Task: estimate the DFT (r2SCAN) result for high-temperature clinoenstatite (MgSiO3) (C2/c) (at 2.5 GPa).
Answer: enthalpy difference with respect to the Cm structure -344.6 meV atom⁻¹